Computed values

DFT (r2SCAN) gives O on an interstitial site of the asymmetric 53° grain boundary (12,-10,-2,3)/(-4,-6,10,13) of hcp Ru (161 sites prescreened with a machine-learned potential, this one at rank 83 from the most stable, 0.77 solute atoms per square nanometre) (remark: not checked against measurements) a ΔE_seg (reference: solute at its most stable site in bulk Ru, negative = favourable) of -0.94 eV.